First-principles data

Formula & Symmetry & Case & Method & Remark & Result \\
\hline
Ag3 Pd1 & P63/mmc & silver-site zinc (Zn_Ag), 1/18 substitution & HSE06 hybrid DFT & - & substitutional energy -0.7 eV \\
Au4 Cu1 Ga1 & Cmmm & (010) slab, 5.4 Å thick & vdW-DF-C09 & doubtful: the k-mesh, or the interpolation on it, may be too coarse & E_vac − EF 4.7 eV \\
Co4 Mn1 Ni8 & C2/m & - & r2SCAN meta-GGA & - & V/N 11 A^3/atom \\
Mg2 Pd1 Y1 & Cmcm & palladium-site platinum (Pt_Pd), 1/6 substitution & PET-MAD-S 1.6 (machine-learned potential) & - & substitutional energy -0.9 eV \\
Cr1 Ga1 Ir1 Ru1 & F-43m & (110) slab, 4.2 Å thick & BEEF-vdW & not the ground state; doubtful: it includes the strain energy of another functional's geometry & specific surface energy 2.1 J/m2 \\
Co4 Rh1 & P-6m2 & - & PBEsol+DMFT & - & largest lasting magnetic moment of any d shell in the paramagnetic regime 0.886 Bohr magnetons; largest equal-time local magnetic moment of any d shell 1.680 Bohr magnetons \\
Ge1 Ta1 V1 & P4/nmm & (100) slab, 3.6 Å thick & r2SCAN meta-GGA & - & E_vac − EF 4.2 eV \\
P1 S3 Tl1 & Immm & (110) slab, 15.4 Å thick & HISS & doubtful: the k-points may have missed a band edge, or a crossing of bands & calculated VBM–CBM gap 3.4 eV \\
Co1 Ti3 & Cmcm & cobalt-site palladium (Pd_Co), 1/6 substitution & SCAN+rVV10 & - & density of electronic states g(E) within roughly 0.4 eV on either side of the Fermi level 1.209 states/eV per atom \\
Ag2 Ba1 Mg1 O8 V2 & P-3 & vanadium-site tin (Sn_V), 1/6 substitution & DFT (PBEsol) & - & net spin magnetisation per cell 1 Bohr magnetons; highest spin magnetic moment among all atomic sites 0.215 Bohr magnetons \\
Ba1 Pd6 Sb4 & P-6m2 & antimony-site tin (Sn_Sb) (9-fold site), 1/12 substitution & OFR2 & - & density of electronic states g(E) within roughly 0.4 eV on either side of the Fermi level 0.500 states/eV per atom \\
Al5 As1 Sb4 & Imm2 & (100) slab, 6.4 Å thick & MACE-MPA-0 (machine-learned potential) & - & specific surface energy 0.5 J/m2 \\